Q: What does r²SCAN give for the CrP2(100) surface (C2/m, No. 12) (17.6 Å thin film)?
A: The electron work function is 4.67 eV.

Q: What does HSE06 give for the AlBiS2(001) surface (P2/c, No. 13) (11.8 Å thin film) (remark: doubtful)?
A: The electron work function is 4.51 eV.

Task: estimate the r²SCAN result for the Ni2GaGe2(100) surface (Pmmn, No. 59) (6.0 Å thin film).
Answer: electron work function 4.81 eV

Task: estimate the GGA-PBEsol result for the CoCu(11-20) surface (R-3m, No. 166) (3.7 Å thin film).
Answer: electron work function 4.46 eV